Simulation summary

RPBE-D3//r²SCAN+rVV10 run on SiH4 adsorbed on an α-cristobalite SiO2(101) slab carrying 4.9 OCH3 per nm², undissociated, 0.61 molecules/nm² (remark: not checked against measurements) finished: E_slab+ads − E_slab − E_ads,free = -0.19 eV
ωB97M-V//r²SCAN+rVV10 run on H2S on the aminated (001) surface of monoclinic HfO2, carrying 3.8 bridging NH2 and 3.8 bridging OH groups per nm², undissociated, 0.95 molecules/nm² (remark: not checked against measurements; the surface is metastable, as it has a lower form) finished: E_slab+ads − E_slab − E_ads,free = -0.50 eV
RPBE-D3//r²SCAN+rVV10 run on CoCp(CO)2 adsorbed on bare α-Al2O3(0001), undissociated, 0.73 molecules/nm² (remark: not checked against measurements) finished: E_slab+ads − E_slab − E_ads,free = -1.31 eV
rev-vdW-DF2//r²SCAN+rVV10 run on ZrCl4 adsorbed on Cl-terminated Si(111), with one Cl on each top Si atom, undissociated, 0.87 molecules/nm² (remark: not checked against measurements) finished: E_slab+ads − E_slab − E_ads,free = -0.30 eV
optB88-vdW//rev-vdW-DF2 run on Mo(110) with adsorbed SiH3F (remark: the same calculation in rev-vdW-DF2 missed its lab check) finished: chemisorption or physisorption energy (negative if bound) = -2.30 eV, formation energy (gas-phase references: HF, SiH4, H2) = -3.47 eV
r²SCAN+rVV10 run on AlMe2Cl adsorbed on amorphous Si3N4 with 4.3 NH2 and 4.3 NH per nm², undissociated, 0.86 molecules/nm² (remark: not checked against measurements; one small patch, and a learned potential made the glass; counts from the monomer, though the vapour can be largely dimers; the surface is metastable, as it has a lower form) finished: E_slab+ads − E_slab − E_ads,free = -1.98 eV
vdW-DF2 run on SiCl2 on (1×1)-H/Ru(0001), H at fcc sites, undissociated, 0.99 molecules/nm² (remark: not checked against measurements; a bond of the surface opens) finished: E_slab+ads − E_slab − E_ads,free = -1.32 eV